crystal  symmetry  system  theory  theoretical band gap [eV]
ZrSe2I2  C2/m, #12  two-dimensional (2D) nanosheet, 1 layer  HSE06+D3  2.21